Simulation summary

crystal; symmetry; functional; shear modulus of elasticity [GPa]; tensile modulus [GPa]
tetragonal NaAcS2; I41/amd; r²SCAN+rVV10; 25.3; 64